First-principles data

Within DFT (PBEsol), Bi_Hf in tetragonal ordered Hf₀.₅Zr₀.₅O₂ (P4̄m2) (Bi doping level: 25%) is found to have a net spin moment of the cell of 1 μB and a largest spin moment on one atom of 0.116 μB.
A neutral B vacancy in Mg2BVO6 (R3) (40-atom cell) was studied in DFT (PBEsol), where its net spin moment of the cell equals 3 μB and its largest spin moment on one atom equals 0.551 μB.
Within PW91, B_Si in alpha-quartz silicon(IV) oxide (P3₂21) (B doping level: 11.1%) is found to have a net spin moment of the cell of 1 μB and a largest spin moment on one atom of 0.146 μB.
Within PBE+D3(BJ), I substituting for Se (site 1 of 3) in Mo2SSe3 (P-6m2) (5.56% I) (remark: doubtful) is found to have a net spin moment of the cell of 0.249 μB and a largest spin moment on one atom of 0.053 μB.
Fe substituting for Ga (site 1 of 4) in δ-GaSe (P63mc) (4.17% Fe) was studied in DFT-LDA (remark: doubtful: the moment doesn't fit the electron count, so bands are partly filled on this k-mesh), where its net spin moment of the cell equals 4.125 μB and its largest spin moment on one atom equals 3.449 μB.
Within DFT (PBEsol), As_S in a sheet of MoSSe (As doping level: 14.3%) (remark: doubtful: the moment doesn't fit the electron count, so bands are partly filled on this k-mesh) is found to have a net spin moment of the cell of 0.568 μB and a largest spin moment on one atom of 0.059 μB.
Within r²SCAN+rVV10, Pb substituting for Sc in YSc2InN4 (I4/mmm) (1 in 8) (remark: doubtful: the moment doesn't fit the electron count, so bands are partly filled on this k-mesh) is found to have a net spin moment of the cell of 0.869 μB and a largest spin moment on one atom of 0.135 μB.
Sb_Mo in trigonal ordered W₀.₅Mo₀.₅S₂ (P3̄m1) (substitution level 1/8) was studied in PBE+D3(BJ) (remark: doubtful), where its net spin moment of the cell equals 0.954 μB.
Cl_O (next to 1 Hf and 1 Ti) in orthorhombic ordered PbHf₀.₅Ti₀.₅O₃ (Pmm2) (Cl doping level: 16.7%) was studied in HSE06 hybrid DFT (remark: doubtful), where its net spin moment of the cell equals 1 μB and its largest spin moment on one atom equals 0.866 μB.
Ga_Si in orthorhombic Na₂CdSiO₄ (C222₁) (substitution level 1/4) was studied in DFT (PBEsol), where its net spin moment of the cell equals 1 μB and its largest spin moment on one atom equals 0.129 μB.
Within DFT (PBE), C substituting for N (next to 4 Ge) in SnGe5N8 (R-3m) (1 in 16) (remark: doubtful: the moment doesn't fit the electron count, so bands are partly filled on this k-mesh) is found to have a net spin moment of the cell of 0.570 μB and a largest spin moment on one atom of 0.319 μB.
Si_Al (site 1 of 4) in rhombohedral ordered AlP₀.₂₅As₀.₇₅ (R3m) (biaxially strained by +3% in the (0001) plane ({111} in cubic notation), substituted fraction 1/16) was studied in DFT-LDA (remark: doubtful: the moment doesn't fit the electron count, so bands are partly filled on this k-mesh), where its net spin moment of the cell equals 0.606 μB and its largest spin moment on one atom equals 0.059 μB.